DFT results

compound, space group, system, theory, remark, result
Pt₃Ge, "I4/mcm, tetragonal", p-type carriers, r2SCAN+SOC, "The undoped crystal's own electrons and holes change the coefficient by 10 μV/K or more up to 10²¹ per cm³ at 300 K, up to 10²¹ at 600 K and up to 10²¹ at 900 K, and the second set's often at heavier doping and lower temperature too. Those values hang on the overlap, and on giving electrons and holes the same relaxation time. HSE06 gives these bands no gap", Seebeck coefficient at 900 K (doping 1e+18 per cm³) 18 μV/K; Seebeck coefficient at 900 K (doping 1e+19 per cm³) 19 μV/K; Seebeck coefficient at 900 K (doping 1e+20 per cm³) 24 μV/K; Seebeck coefficient at 900 K (doping 1e+21 per cm³) 59 μV/K
Ba2CuAuO4, P4/mmm, -, r²SCAN, -, rms displacement along one axis at 0 K (Ba) 0.036 Å; rms displacement along one axis at 0 K (Cu) 0.039 Å; rms displacement along one axis at 0 K (Au) 0.037 Å; rms displacement along one axis at 0 K (O) 0.064 Å